First-principles data

crystal & symmetry & system & theory & calculated band gap Eg [eV] & measured \\
\hline
YRh₂As₂(100) slab & P4/nmm & 6.2 Å thick film & HSE06 & 0.00 & - \\
L12-ordered Au₃Cu & - & - & r2SCAN & 0.00 & band gap = 0 eV (ordered L1_2, metallic, no gap) \\
K₃NbSe₂Te₂(110) slab & Fmm2 & 20.2 Å thick film & HSE06 & 2.07 & - \\
HfTiGe₄ & Amm2 & - & r2SCAN & 0.00 & - \\
Y2Pd6Si & R-3m & - & optB86b-vdW & 0.00 & - \\
Ir3Co & P-6m2 & (11-20) surface, 8.1 Å film & HSE06 & 0.00 & - \\
Sc5Pd4Zn & P4/mmm & (110) surface, 4.6 Å film & HSE06 & 0.00 & - \\
Ni₄Zn & - & (110) surface slab, around 12 Å thick, {210} surface in the parent cubic setting, substitutional Pt on the outermost Ni sites & HISS & 0.00 & - \\
BaRh₂In₅ & - & (010) surface slab, ca. 8 Å thick, in the ordered crystal's own setting, outermost In sites occupied by Mg & PBEsol & 0.00 & - \\
Sc₂As(101̄0) slab & P6̄2m & 6.3 Å thick film & r2SCAN & 0.00 & - \\
RuAl₈ & I4/mmm & - & PBEsol+DMFT & 0.00 & - \\
CoPt₃ & Pmmm & - & HSE06 & 0.00 & - \\